Calculated properties

With RPBE, we obtain for a neutral Sb vacancy in sodium metaantimonate (NaSbO3) (space group Fd-3m) (40-atom supercell) a total spin moment m_s of the cell of 5 μB and a maximum atom-resolved spin moment of 0.721 μB.
Calculations on YAg4In (space group F-43m) with LDA yield a length of lattice vector a of 7.662 Å.
Calculations on a Ge-for-Al substitution in ScGa2AlN4 (space group P-42m) (sublattice concentration 1/4) with PBE yield a length of lattice vector a of 4.651 Å, a lattice constant c of 4.561 Å, an average distance from the dopant site to its 4 nearest neighbors of 1.925 Å and a change in cell volume per atom of 1.341 %.
Calculations on a sheet of W2S3Se (space group Cm) (1L) with r2SCAN (remark: doubtful: it includes the strain energy of another functional's geometry) yield a formation energy per atom of -0.85 eV/atom.